- [Hf(C₆H₅O)(OH)₃(H₂O)₂]⁰(aq), distorted octahedral, singlet, ligand bound by 1 phenolic O; ligand, in any protonation state: phenolate: ωB97M-V/SMD//B3LYP-D4 with no outer waters HOMO energy -8.384 eV, LUMO energy (may be a diffuse state) 0.668 eV, continuum solvation energy -183.0 kJ/mol, dipole moment 14.00 D